H at an asymmetric GB (misorientation angle 70°, planes (10 $\bar{6}$ $\bar{4}$ 1)/(8 $\bar{6}$ $\bar{2}$ $\bar{9}$)) in Ru (hcp), lowest-energy configuration found, 3.97 solute atoms/nm² by r²SCAN + Landauer transport (remark: this method missed its lab check on pure metals' clean boundaries) -> added area-specific resistance vs. the undoped boundary 0.001 fΩ m², specific resistance (resistance × area) 0.761 fΩ m², mean electron reflection probability for incidence from the (10 $\bar{6}$ $\bar{4}$ 1) grain 51.7 %, mean electron reflection probability for incidence from the (8 $\bar{6}$ $\bar{2}$ $\bar{9}$) grain 57.5 %, areal Landauer conductance 0.7170 ×10¹⁵ S/m²